First-principles data

Formula & Space group & Case & Functional & Remark & Result \\
\hline
substitutional P at the Al site of the Σ5 (210)[001] symmetric tilt grain boundary in CsCl-type NiAl & - & substituting on the most open Al site, one solute atom per 0.73 nm² & r²SCAN & not checked against measurements & segregation energy relative to a substitutional site in bulk NiAl (negative = favorable segregation) -1.06 eV \\
chlorine transfer from cyclo[CH(SiCl$_{2}$)CHCHCHCH]* to the mixed Mo–Si-terminated tetragonal MoSi$_{2}$(110) surface, giving cyclo[CH(SiCl)CHCHCHCH]* + Cl* & - & - & rev-vdW-DF2 & - & breaking Cl-Si bond distance at the TS 2.93 Å; rigid-slab imaginary frequency at the first-order saddle point, given as a positive number 48 1/cm; q$_{Bader}$(ads) at the TS -1.87 e; zero-point vibrational energy correction to the forward reaction barrier -0.01 eV \\
amorphous In-Zn oxide (In:Zn = 1:3) & - & O atom (neighbours Zn at 1.89 Å (which has 3 O), Zn at 1.95 Å (4 O), Zn at 1.97 Å (5 O), In at 2.14 Å (5 O); 2.17 Å from the defect) at an O vacancy (charge 0; the missing O was bonded to 1 In and 3 Zn; nearest metals In at 1.7 Å, Zn at 1.8 Å, Zn at 2.1 Å, Zn at 2.5 Å and In at 3.3 Å) & LAK with a full core hole on r2SCAN geometries & such values missed their lab check; a learned potential made the glass; it may ionize in a larger cell & ΔE$_{onset}$ (O K-edge XAS, relative to the same atom without the defect) 0.15 eV; centre-of-gravity shift of the O K-edge absorption spectrum with respect to the same atom in the defect-free cell 0.12 eV \\
dissociation of adsorbed HCOOH into adsorbed CHOH and O on Ir(211) at an EtCp precoverage of 1.6 nm⁻² & - & 1.82 nm² cell & RPBE//rev-vdW-DF2 & the clean surface's cell may differ in width & transition-state destabilization relative to the clean surface, both energies referenced to the gas (positive = less stable) 0.03 eV \\
cubic La2O3 & Ia-3 & interstitial Pd & HSE & a further charge may be stable; a lower state may be missing; this method missed its lab check & maximum stable charge state 4 e \\
wurtzite ZnO with 25% Ca on the cation sublattice & - & (0001) film at +3% biaxial strain, one quasi-random Zn36Ca12O48 cell & r²SCAN & not checked against measurements & k$_{t}$^2 25.0 % \\
HCl-dosed hydroxylated m-ZrO$_{2}$(001), 7.5 bridging OH/nm² before dosing and 5.6 HCl/nm² adsorbed & - & reaction HCl(g) → HCl(surface, split or whole), 1.07 nm² cell & r2SCAN+rVV10 & not checked against measurements; a rebuilt layer, which a real surface needn't reach & ΔE$_{r}$ averaged over coverage from 0 to this value -1.21 eV; coverage-averaged reaction energy, 3.7 nm⁻² → this coverage -0.62 eV \\
reaction SiI$_{2}$N(CH$_{3}$)$_{2}$* → SiIN(CH$_{3}$)$_{2}$* + I* on Si-terminated ZrSi$_{2}$(021) (axes c < a < b) & - & - & optB88-vdW//rev-vdW-DF2 & not checked against measurements & ΔE$_{r}$ (each adsorbed species calculated separately) -0.87 eV \\
hexagonal tantalum(III) nitride (TaN) & P$\bar{6}$2m & La substituting for Ta (La$_{\mathrm{Ta}}$), the lowest of the inequivalent sites & r²SCAN & not checked against measurements; may not be converged with the cell's size & dissolution energy of La with elemental bulk La and Ta as reference states 1.98 eV \\
HfSiO4 & I41/amd & F on O's site next to interstitial H, charge +1, spin 1/2, about C1 symmetry, nucleus: Si with 3 O at 1.60 to 1.61 Å and 1 F at 1.70 Å, 1.98 Å from the atom with the most spin & r2SCAN on HSE06 geometries & this charge is never the stable one & integrated spin magnetization in the atom's Voronoi volume 0.012 electrons \\
the gas-phase oxidative addition WCp2 + Cl2 → WCp2Cl2 & - & - & transition-state theory with Eckart tunneling on PBE0-D3(BJ)//ωB97X-D3(BJ) & the same calculation in ωB97M-V missed its lab check on rates; needs a change of spin, so may be far slower; overstated, as the saddle lies below the reactants; may be far slower at low pressure; strong spin-orbit coupling is left out & decadic logarithm of the infinite-pressure rate coefficient in cm³ s⁻¹ molecule⁻¹ for the triplet route at 100 °C -11.2; decadic logarithm of the infinite-pressure rate coefficient in cm³ s⁻¹ molecule⁻¹ for the triplet route at 200 °C -11.5; decadic logarithm of the infinite-pressure rate coefficient in cm³ s⁻¹ molecule⁻¹ for the triplet route at 300 °C -11.6; decadic logarithm of the infinite-pressure rate coefficient in cm³ s⁻¹ molecule⁻¹ for the triplet route at 400 °C -11.7 \\
H-passivated Ge(100)-(2×1), each dimer atom bonded to one H & - & reaction Ge-H* + ZrCl4 → Ge-ZrCl3* + HCl (ligand exchange on a hydrogen-ended surface), 1.28 nm² cell & rev-vdW-DF2//r2SCAN+rVV10 & not checked against measurements & activation barrier from the adsorbed state 1.33 eV; relative energy of the transition state (zero = separated reactants) 0.85 eV; activation energy of the reverse reaction starting from the adsorbed products 0.20 eV; overall energy barrier including desorption (largest rise from any state to a later one) 1.51 eV \\
gallium monophosphide (GaP) & - & interstitial H (H$_{\mathrm{i}}$), net spin 1 μB at charge 0 and 0 μB at charge -1, in a metastable form at charge -1 & r2SCAN + one-dimensional multiphonon theory with HSE06 coupling & one charge is never the lowest (negative U); such values missed their lab check badly, and real capture can be far faster & σ$_{n}$(T = 300 K) for direct multiphonon capture of an electron at a defect of charge 0 4.9e-16 cm² \\
hydroxylated (110) face of rutile SnO$_{2}$ with 4.7 terminal OH and 4.7 bridging OH per nm² & - & reaction O-InMe(dmp)* + H2O → O-In(OH)(dmp)* + CH4 (co-reactant's ligand exchange; following O-H* + InMe2(dmp) → O-InMe(dmp)* + CH4; the grafted In is bonded to two OH of the surface; dmp = 3-dimethylaminopropyl), 1.29 nm² cell & transition-state theory on RPBE//r2SCAN+rVV10 & r2SCAN+rVV10 missed its lab check on barriers; a higher saddle may lie on the way; a lower path may exist; sensitive to the slab's thickness & log10(k/s⁻¹) from the adsorbed state at 300 °C 0.4; log10(k/s⁻¹) from the adsorbed state at 400 °C 2.2 \\
gas-phase proton-transfer reaction WO$_{2}$Cl$_{2}$ + HBr → WO$_{2}$BrCl + HCl & - & - & PW6B95-D3(BJ)//ωB97X-D3(BJ) & the same calculation in ωB97M-V missed its lab check on activation energies & enthalpic barrier at 298 K from infinitely separated reactants along the singlet reaction path 49.4 kJ/mol \\
As dangling bond (back-bonded to two Ga) near the Al$_{2}$O$_{3}$/As-terminated GaAs(001) interface & - & 0.7 Å into the GaAs from interface 1, the upper As-terminated (001) face of GaAs against Al2O3, total charge 0, reaction: among the atoms of As• + NH3, a step that breaks As-As, Al-N and N-H and forms As-N, As-H and Al-N & r²SCAN & one path at one site in one model; a more direct path may be much lower; not checked against measurements & activation barrier in the forward direction 2.59 eV; reverse activation energy 1.84 eV \\